1. bare Co(0001), surface Co atom (bonded to 9 Co, and to S of the adsorbate; 0.1 Å above the adsorbate-free surface's top heavy atom; one of 3 alike) beside reacted SOCl2 (split into S (on Co), O (on Co) and 2 × Cl (on Co)), coverage 1.19 per nm²: r2SCAN+rVV10 (remark: other products may be lower) shortest Co–Co bond 2.41 Å, largest bond length d(Co–Co) 2.51 Å, interatomic distance of the Co-S bond (substrate to adsorbate) 2.21 Å